Computed values

Formula & Symmetry & Method & Remark & Result \\
\hline
Au(110) [Fm-3m]/MgI2(0001) [P-3m1] interface & - & r2SCAN+rVV10 with HSE06 band edges & this method failed a lab check: a barrier's change between two metals on one substrate & Schottky barrier height for electrons 1.43 eV; Schottky barrier height for holes 2.71 eV \\
Fm-3m LiF(100) on P-3m1 La2O2S(0001), fit 2 & - & r2SCAN+rVV10 & - & ideal work of separation (W_sep) 0.446 J/m^2; shortest nearest-neighbour distance across the interface 1.98 angstrom; interface dipole barrier -0.163 eV \\
Fm-3m CaSe(100) on Pnma BaCu2Se2(100) & - & r2SCAN+rVV10 with HSE06 band edges & - & valence-band offset (CaSe minus BaCu2Se2) -0.687 eV; conduction-band offset (CaSe minus BaCu2Se2) 0.469 eV \\
In(110) [I4/mmm]/CaTe(100) [Fm-3m] interface & - & r2SCAN+rVV10 with HSE06 band edges & this method failed a lab check: a barrier's change between two metals on one substrate & Schottky barrier height for electrons 0.958 eV; Schottky barrier height for holes 1.07 eV \\
film of Mo(110) on CaMoO4(001) & - & r2SCAN+rVV10 & this method failed a lab check: a work of adhesion's change between two substrates & separation work 1.60 J/m^2; metal–substrate work of adhesion Wa (not exceeding 2σ_metal) 1.60 J/m^2; contact angle 122 ° \\
YHfZr7Al3 & P2_1/m, No. 11 & r²SCAN & - & crystallographic density Dx 6.34 g/cc; formation energy with respect to competing phases 72 meV atom⁻¹; atomization energy per atom 5.33 eV per atom; electronic density of states at the Fermi level N(EF) 0.92 per eV per atom \\
bilayer with PtSTe on top of MoTe2 & - & r2SCAN+rVV10 & - & binding energy Eb 15.7 meV Å⁻²; interfacial distance 3.88 angstrom; interfacial dipole step ΔV -0.0184 eV \\
bilayer with SiH on top of BiOBr & - & HSE06 with r2SCAN's spin-orbit shift & - & calculated bandgap of BiOBr 3.08 eV; calculated bandgap of SiH 2.91 eV \\
SrF2(110) [Fm-3m]/Bi2O2Se(103) [I4/mmm] junction & - & r2SCAN+rVV10 with HSE06 band edges & - & valence-band offset (SrF2 minus Bi2O2Se) -4.23 eV; conduction-band offset (SrF2 minus Bi2O2Se) 3.90 eV \\
β-Al0.25Ga1.75O3/β-Al1.5In0.5O3 interface, (010) orientation, at the in-plane lattice constant of β-Al0.75Ga1.25O3 & - & a dielectric-dependent hybrid + SOC & this method failed a lab check: barrier for holes & valence-band offset (β-Al0.25Ga1.75O3 minus β-Al1.5In0.5O3) 0.250 eV \\
Y3MgWRh4 & I4mm, No. 107 & r²SCAN & - & formation energy from the elements -0.5 eV per atom \\
LaCuO2(01-12) [R-3m] deposited on CaSnO3(010) [Pnma] & - & r2SCAN+rVV10 & - & ideal work of separation (W_sep) 1.71 J/m^2; shortest nearest-neighbour distance across the interface 2.06 angstrom; interface dipole barrier -0.911 eV \\
YGa2(10-11) [P6/mmm] deposited on CdGeAs2(110) [I-42d] & - & r2SCAN+rVV10 & - & shortest nearest-neighbour distance across the interface 2.45 angstrom; interface dipole barrier -0.277 eV \\
Ti(0001) [P6_3/mmc] deposited on Si(111) [Fd-3m] & - & r2SCAN+rVV10 & - & shortest nearest-neighbour distance across the interface 2.51 angstrom; interface dipole barrier 0.180 eV \\
SrCl2(110) [Fm-3m]/Ge(110) [Fd-3m] junction & - & r2SCAN+rVV10 with HSE06 band edges & - & valence-band offset (SrCl2 minus Ge) -3.71 eV; conduction-band offset (SrCl2 minus Ge) 2.27 eV \\
Cr5B3(112) [I4/mcm] deposited on Li3As(0001) [P6_3/mmc] & - & r2SCAN+rVV10 & this method failed a lab check: work of separation & ideal work of separation (W_sep) 1.95 J/m^2 \\
WC(11-20) [P-6m2] deposited on DyH2(111) [Fm-3m] & - & r2SCAN+rVV10 & - & ideal work of separation (W_sep) 2.52 J/m^2; shortest nearest-neighbour distance across the interface 1.89 angstrom; contact potential difference 1.75 eV \\
Al(111) [Fm-3m] deposited on BaF2(111) [Fm-3m], lattice match 2 & - & r2SCAN+rVV10 & - & shortest nearest-neighbour distance across the interface 1.88 angstrom; interface dipole barrier 1.82 eV \\
Pnma MoO3(100) on P63mc MgTe(11-20) & - & r2SCAN+rVV10 with HSE06 band edges & - & valence-band offset (MoO3 minus MgTe) -2.83 eV; conduction-band offset (MoO3 minus MgTe) -2.74 eV \\
P42/mnm MgF2(100) on Fddd Sc2Se3(001) & - & r2SCAN+rVV10 with HSE06 band edges & - & valence-band offset (MgF2 minus Sc2Se3) -6.49 eV; conduction-band offset (MgF2 minus Sc2Se3) 1.90 eV \\
InAlTeO6 & P321, No. 150 & r2SCAN+rVV10 & - & rigidity modulus 95 GPa; modulus of elasticity in tension 244 GPa \\
Li2S(111) [Fm-3m]/KHoS2(0001) [R-3m] junction & - & r2SCAN+rVV10 with HSE06 band edges & 4f levels left out & valence-band offset (Li2S minus KHoS2) -1.12 eV; conduction-band offset (Li2S minus KHoS2) 0.0250 eV \\
Cu(111) on C-ended MoC(0001) (tungsten carbide structure) & - & r2SCAN+rVV10 & - & separation work 4.50 J/m^2; metal–substrate work of adhesion Wa (not exceeding 2σ_metal) 3.71 J/m^2; contact angle 0 °; film–substrate separation 1.48 angstrom \\
bilayer with HfS2 on top of ZrSeS & - & HSE06 with r2SCAN's spin-orbit shift & - & calculated bandgap of ZrSeS 1.38 eV; calculated bandgap of HfS2 2.01 eV \\
ErAs/InAs(110) & - & r2SCAN with HSE06 band edges & this method failed a lab check: a barrier's change between two contacts on one III–V crystal; this method failed a lab check: a barrier's change between two nitrides or other such compounds on Si or Ge; 4f levels left out & Schottky barrier height for electrons -0.255 eV; Schottky barrier height for holes 0.504 eV \\
K2Te(111) [Fm-3m]/Ba5Ta4O15(0001) [P-3m1] junction & - & r2SCAN+rVV10 with HSE06 band edges & - & valence-band offset (K2Te minus Ba5Ta4O15) 2.69 eV; conduction-band offset (K2Te minus Ba5Ta4O15) 1.13 eV \\
amorphous Zr0.6Ca0.4O0.97N0.42 on a 4H-SiC substrate & - & r2SCAN with hybrid band edges & a learned potential made the glass & valence band discontinuity (barrier for holes) 0.898 eV \\
LaScO3/SrTiO3 interface, (001) orientation, at the in-plane lattice constant of NdScO3 & - & a dielectric-dependent hybrid + SOC & - & valence-band offset (LaScO3 minus SrTiO3) -0.336 eV; calculated bandgap of LaScO3 6.18 eV; calculated bandgap of SrTiO3 3.33 eV \\
monolayer PbI2 on Co(0001) & - & r2SCAN+rVV10 & the sheet didn't stay whole & unrelaxed work of separation W_sep 1.12 J/m^2; vertical separation dz at the interface 2.51 angstrom; contact work function 4.92 eV; change in vacuum level upon adsorption of the 2D material -0.397 eV \\
amorphous HfO2/Pt3Ir interface & - & r²SCAN & a learned potential made the glass; this method failed a lab check: effective work function on HfO₂ & effective metal work function 5.00 eV \\
film of Ir(001) on TiO2-terminated SrTiO3(001) & - & r2SCAN+rVV10 with HSE06 band edges & - & Schottky barrier height for electrons 0.792 eV \\
ScSb(100) [Fm-3m] deposited on CaSe(100) [Fm-3m], lattice match 2 & - & r2SCAN+rVV10 & - & shortest nearest-neighbour distance across the interface 2.90 angstrom; interface dipole barrier 0.670 eV \\